Within DFT-HSE06, F on O's site next to interstitial F in α-quartz SiO2 in P3221 (charge -1, spin 1/2, about C1 symmetry, nucleus: O with 2 Si at 1.60 to 1.63 Å, 1.63 Å from the atom with the most spin) (remark: this charge is never the stable one) is found to have a principal ¹⁷O hyperfine value (smallest in size) of -39.5 MHz, a principal ¹⁷O hyperfine value (middle in size) of -40.1 MHz, a principal ¹⁷O hyperfine value (largest in size) of -53.1 MHz and a core-polarization part of the isotropic ¹⁷O hyperfine coupling of 2.37 MHz. Within DFT-HSE06, a substitutional C impurity at the O site (CO) in monoclinic HfO2 in P2_1/c (charge +1, spin 1/2, on the O site with 3 Hf at a mean 2.08 Å, about C1 symmetry, nucleus: O with 1 C at 1.46 Å and 3 Hf at 2.20 to 2.22 Å, 1.46 Å from the atom with the most spin) is found to have a principal ¹⁷O hyperfine value (smallest in size) of 0.12 MHz, a principal ¹⁷O hyperfine value (middle in size) of 1.89 MHz, a principal ¹⁷O hyperfine value (largest in size) of -32.8 MHz and a core-polarization part of the isotropic ¹⁷O hyperfine coupling of 7.92 MHz.